[r2SCAN] hexagonal chromium disilicide, sulfur atom occupying a chromium lattice site, 1 in 9 (remark: doubtful: the cells may differ in a second way, such as a distortion that only some of them made, so their differences needn't come from the stated change): average distance from the dopant site to its 10 nearest neighbors = 2.596 Å